Crystal & Case & Method & Remark & Energy of the heaped or upright form less the flat-lying form [eV] \\
\hline
Mo_3/Gr & adsorption only, no surface reaction & r²SCAN+rVV10 & this method missed its lab check; the program warned about an electronic state & -0.09 \\
a 2-atom Rh cluster on monolayer h-BN & unreacted with the surface & PBEsol & the same calculation in r2SCAN+rVV10 missed its lab check & 0.68 \\
Ni_6 cluster on a 1T-HfS₂ monolayer & adsorption only, no surface reaction & HSE06+D3(BJ)//r²SCAN+rVV10 & the same calculation in r2SCAN+rVV10 missed its lab check; a larger cell may hold a lower, longer shape; rests on an intact structure that is metastable against reacting with the surface; the program warned about an electronic state; the flat form isn't level & 0.81 \\
Pd5/Ta(110) & adsorption only, no surface reaction & r²SCAN+rVV10 & this method missed its lab check & 2.64 \\
Sn_3 cluster on the clean Ta-terminated θ-TaN(0001) surface & adsorption only, no surface reaction & PBEsol & the same calculation in r2SCAN+rVV10 missed its lab check; the program warned about an electronic state & 6.04 \\
Zn6 cluster adsorbed on clean alpha-Al₂O₃(0001) & adsorption only, no surface reaction & r²SCAN+rVV10 & this method missed its lab check; the flat form isn't level & 0.78 \\
a 3-atom Cu cluster on bare RuAl(110) & unreacted with the surface & r²SCAN+rVV10 & this method missed its lab check; the program warned about an electronic state; the slab's magnetism may be an artefact & 1.38 \\
supported Cu_6 cluster on bare m-ZrO₂(-111) & adsorption only, no surface reaction & HSE06+D3(BJ)//r²SCAN+rVV10 & the same calculation in r2SCAN+rVV10 missed its lab check & 0.39 \\
In4/Cu(100) & adsorption only, no surface reaction & RPBE & the same calculation in r2SCAN+rVV10 missed its lab check & 0.53 \\
a 4-atom Ti cluster on Mo(110) & unreacted with the surface & PBEsol & the same calculation in r2SCAN+rVV10 missed its lab check & 3.18 \\
a 4-atom Ir cluster on Ag(111) & unreacted with the surface & PBEsol & the same calculation in r2SCAN+rVV10 missed its lab check & 1.34 \\
Rh_4 on clean MgO(100) & adsorption only, no surface reaction & rev-vdW-DF2 & the same calculation in r2SCAN+rVV10 missed its lab check & -0.72 \\